Computed values

PET-OMat-S (machine-learned potential) predicts that the (110) surface of Co2Cu (I4/mmm) (5.4 Å film) has a surface energy per unit area of 2.20 J/m². GGA-PBEsol predicts that the (101) surface of CuO (P42/mmc) (5.0 Å film) has a surface energy per unit area of 0.65 J/m². GGA-PBEsol predicts that the (10-10) surface of ZrSiC2 (P63mc) (11.4 Å film) has a surface energy per unit area of 1.18 J/m². LDA predicts that the (11-20) surface of ordered InP0.5As0.5 (R3m) (6.3 Å film) (remark: doubtful: it includes the strain energy of another functional's geometry) has a surface energy per unit area of 0.77 J/m². GGA-PBE predicts that the (11-20) surface of ordered In0.25Ga0.25Al0.5Sb (R3m) (4.4 Å film) (remark: doubtful: it includes the strain energy of another functional's geometry) has a surface energy per unit area of 0.36 J/m². GGA-PBEsol predicts that the (110) surface of WNi (P4/mmm) (11.3 Å film) has a surface energy per unit area of 3.08 J/m². GGA-PBEsol gives the (11-20) surface of Li5Mg (P-6m2) (9.2 Å film) a surface energy per unit area of 0.57 J/m². GGA-PBEsol predicts that the (100) surface of Ga2AlPAs2 (I-4m2) (5.9 Å film) has a surface energy per unit area of 0.83 J/m².